{"compound": "CuZn2AlSe4", "space_group": "I-42m", "method": "r2SCAN meta-GGA", "electronic permittivity by r2SCAN": 6.71}
{"compound": "Li3Ca2PN4", "space_group": "C2/m", "method": "r2SCAN meta-GGA", "electronic permittivity by r2SCAN": 4.69}
{"compound": "Sr₃LaAlNb₄SiO₁₄", "space_group": "#4", "method": "r2SCAN meta-GGA", "electronic permittivity by r2SCAN": 5.82}
{"compound": "CsGaH3", "space_group": "P-1", "method": "r2SCAN meta-GGA", "electronic permittivity by r2SCAN": 3.15}
{"compound": "ordered Cs₂Li₂CuGaSe₂.₅S₁.₅", "space_group": "#5", "method": "r2SCAN meta-GGA", "electronic permittivity by r2SCAN": 4.63}
{"compound": "1T-ZrS₂", "space_group": "#164", "method": "r2SCAN meta-GGA", "electronic permittivity by r2SCAN": 7.89, "experiment": "electronic permittivity = 9.23 (CdI2 type, in the basal plane, 298 K, infrared reflectance)"}
{"compound": "Rb₆Mg₅Br₂Cl₁₄", "space_group": "#107", "method": "r2SCAN meta-GGA", "electronic permittivity by r2SCAN": 2.70}
{"compound": "SrSnSe₂", "space_group": "#166", "method": "r2SCAN meta-GGA", "electronic permittivity by r2SCAN": 8.29}
{"compound": "Rb2Pb2Ti2O7", "space_group": "P-3m1", "method": "r2SCAN meta-GGA", "electronic permittivity by r2SCAN": 3.62}
{"compound": "PrRhS₃", "space_group": "#62", "method": "r2SCAN meta-GGA", "electronic permittivity by r2SCAN": 13.02}
{"compound": "Rb₂CaCdF₆", "space_group": "#124", "method": "r2SCAN meta-GGA", "electronic permittivity by r2SCAN": 2.18}
{"compound": "Ca₄SnSe₄S", "space_group": "#12", "method": "r2SCAN meta-GGA", "electronic permittivity by r2SCAN": 6.29}
{"compound": "SrGa₄Se₇", "space_group": "#31", "method": "r2SCAN meta-GGA", "electronic permittivity by r2SCAN": 6.27}
{"compound": "Al₂SnS₄", "space_group": "#97", "method": "r2SCAN meta-GGA", "electronic permittivity by r2SCAN": 7.13}
{"compound": "Zn₂₀Ge₂Si₁₈AsN₃₉", "space_group": "#1", "method": "r2SCAN meta-GGA", "electronic permittivity by r2SCAN": 5.15}
{"compound": "BaZrGe₃O₉", "space_group": "#188", "method": "r2SCAN meta-GGA", "electronic permittivity by r2SCAN": 3.11}